Task: estimate the r2SCAN result for the 30 In atoms in amorphous In-Ga-Zn-O (In:Ga:Zn = 5:1:6) (quenched, defect-free, sample ID 3) (remark: not checked against measurements; a learned potential made the glass).
Answer: mean initial-state In 1s binding-energy shift (of the 3 bonded to 4 O, relative to the mean of all) 0.04 eV, mean initial-state In 1s binding-energy shift (of the 13 bonded to 5 O, relative to the mean of all) 0.04 eV and mean initial-state In 1s binding-energy shift (of the 14 bonded to 6 O, relative to the mean of all) -0.05 eV

Q: What does r2SCAN give for the 12 In atoms in amorphous In-Ga-Zn-O (In:Ga:Zn = 1:3:2) (quenched, defect-free, sample ID 2) (remark: not checked against measurements; a learned potential made the glass)?
A: The mean initial-state In 1s binding-energy shift (of the 6 bonded to 5 O, relative to the mean of all) is 0.08 eV and the mean initial-state In 1s binding-energy shift (of the 6 bonded to 6 O, relative to the mean of all) is -0.08 eV.

Task: estimate the r2SCAN result for the 24 In atoms in amorphous InGaZnO4 of low density (5.53 g/cm³) (defect-free, quenched sample 6) (remark: not checked against measurements; a learned potential made the glass).
Answer: mean initial-state In 1s binding-energy shift (of the 3 bonded to 4 O, relative to the mean of all) 0.10 eV, mean initial-state In 1s binding-energy shift (of the 11 bonded to 5 O, relative to the mean of all) 0.00 eV and mean initial-state In 1s binding-energy shift (of the 10 bonded to 6 O, relative to the mean of all) -0.03 eV

Q: What does r2SCAN give for the 28 In atoms in amorphous In-Ga-Zn-O (In:Ga:Zn = 2:2:1) (quenched, defect-free, sample ID 5) (remark: not checked against measurements; a learned potential made the glass)?
A: The mean initial-state In 1s binding-energy shift (of the 16 bonded to 5 O, relative to the mean of all) is 0.12 eV and the mean initial-state In 1s binding-energy shift (of the 12 bonded to 6 O, relative to the mean of all) is -0.16 eV.

Task: estimate the r2SCAN result for the 40 In atoms in amorphous In-Ga-Zn-O (In:Ga:Zn = 5:1:3) (quenched, defect-free, sample ID 1) (remark: not checked against measurements; a learned potential made the glass).
Answer: mean initial-state In 1s binding-energy shift (of the 13 bonded to 5 O, relative to the mean of all) 0.21 eV and mean initial-state In 1s binding-energy shift (of the 27 bonded to 6 O, relative to the mean of all) -0.10 eV

Task: estimate the r2SCAN result for the 36 In atoms in amorphous In-Zn-O with In:Zn = 1:1 (quenched, defect-free, sample ID 2) (remark: not checked against measurements; a learned potential made the glass).
Answer: mean initial-state In 1s binding-energy shift (of the 17 bonded to 5 O, relative to the mean of all) 0.12 eV and mean initial-state In 1s binding-energy shift (of the 17 bonded to 6 O, relative to the mean of all) -0.14 eV

Q: What does r2SCAN give for the 36 In atoms in amorphous In-Ga-Zn-O (In:Ga:Zn = 3:1:2) (quenched, defect-free, sample ID 2) (remark: not checked against measurements; a learned potential made the glass)?
A: The mean initial-state In 1s binding-energy shift (of the 17 bonded to 5 O, relative to the mean of all) is 0.07 eV and the mean initial-state In 1s binding-energy shift (of the 18 bonded to 6 O, relative to the mean of all) is -0.08 eV.

Q: What does r2SCAN give for the 18 In atoms in amorphous In-Ga-Zn-O (In:Ga:Zn = 1:2:1) (quenched, defect-free, sample ID 1) (remark: not checked against measurements; a learned potential made the glass)?
A: The mean initial-state In 1s binding-energy shift (of the 10 bonded to 5 O, relative to the mean of all) is 0.16 eV and the mean initial-state In 1s binding-energy shift (of the 8 bonded to 6 O, relative to the mean of all) is -0.21 eV.

Task: estimate the r2SCAN result for the 48 In atoms in amorphous In-Ga oxide (In:Ga = 2:1) (defect-free, quenched sample 1) (remark: not checked against measurements; a learned potential made the glass).
Answer: mean initial-state In 1s binding-energy shift (of the 18 bonded to 5 O, relative to the mean of all) 0.00 eV and mean initial-state In 1s binding-energy shift (of the 27 bonded to 6 O, relative to the mean of all) -0.02 eV

Task: estimate the r2SCAN result for the 60 In atoms in amorphous In-Ga-Zn-O (In:Ga:Zn = 10:1:1) (quenched, defect-free, sample ID 4) (remark: not checked against measurements; a learned potential made the glass).
Answer: mean initial-state In 1s binding-energy shift (of the 28 bonded to 5 O, relative to the mean of all) 0.04 eV and mean initial-state In 1s binding-energy shift (of the 29 bonded to 6 O, relative to the mean of all) -0.05 eV

Task: estimate the r2SCAN result for the 36 In atoms in amorphous In-Ga-Zn-O (In:Ga:Zn = 2:1:1) (quenched, defect-free, sample ID 1) (remark: not checked against measurements; a learned potential made the glass).
Answer: mean initial-state In 1s binding-energy shift (of the 24 bonded to 5 O, relative to the mean of all) 0.01 eV and mean initial-state In 1s binding-energy shift (of the 11 bonded to 6 O, relative to the mean of all) -0.06 eV

Task: estimate the r2SCAN result for the 18 In atoms in amorphous In-Ga-Zn-O (In:Ga:Zn = 1:1:2) (quenched, defect-free, sample ID 2) (remark: not checked against measurements; a learned potential made the glass).
Answer: mean initial-state In 1s binding-energy shift (of the 11 bonded to 5 O, relative to the mean of all) 0.09 eV and mean initial-state In 1s binding-energy shift (of the 7 bonded to 6 O, relative to the mean of all) -0.14 eV